DFT results

HfO2(-111) (monoclinic, hydroxylated, 2.3 terminal OH + 2.3 bridging OH + 2.3 H2O per nm²), F atom (bonded to Hf of the surface) of reacted F2 (split into 2 × F (on Hf)), coverage 0.76 per nm²; r2SCAN+rVV10 (remark: other products may be lower); bond length F-Hf (to the surface) 1.93 Å; height above the adsorbate-free surface's top heavy atom 0.3 Å